Computed values

orthorhombic Pd$_3$Ag$_4$Au in Immm
functional: r2SCAN
Re ε$_r$ at 633 nm wavelength: -9.0
ε″(633 nm): 14

hexagonal Zr$_3$Rh$_2$Au$_3$ in P-62m
functional: r2SCAN
Re ε$_r$ at 633 nm wavelength: -2.9
ε″(633 nm): 17